r2SCAN ΔSCF run on monoclinic HfO2 [P21/c], Lu on Hf's site next to interstitial F, charge -2, atom: Lu with 7 O at 2.17 to 2.41 Å and 1 F at 2.44 Å, part of the defect (remark: such values missed their lab check, which had only other elements) finished: ΔE_B(Lu 4d) relative to Lu_Hf (q = -1) = 0.11 eV, initial-state Lu 4d binding-energy shift with respect to the Lu_Hf defect with charge -1 = 0.05 eV, core-hole screening contribution to the Lu 4d binding-energy shift with respect to substitutional Lu_Hf with charge -1 = 0.06 eV